N on O's site in a stack of amorphous HfO2 between TiN(001) electrodes with 5.2 more O per nm², 2.1 Å from the electrode's outer plane at interface 1, at a site bonded to 1 Hf + 1 Ti, 8.6×10¹³ per cm² / hybrid DFT (HSE06) (remark: one site in one model; its own relaxation would lower it; not checked against measurements) / formation energy at the electrode's Fermi level (against N2 molecules and O2 molecules) 4.11 eV
O_N in the TiN(001)–m-ZrO₂(010)–TiN(001) capacitor stack, 4.2 angstrom beneath interface no. 1 within the electrode, bonding partners 6 Ti, 9.2×10¹³ per square centimetre / DFT-PBEsol (remark: one site in one model; not checked against measurements) / formation energy at the electrode's Fermi level (against O2 molecules and N2 molecules) -1.72 eV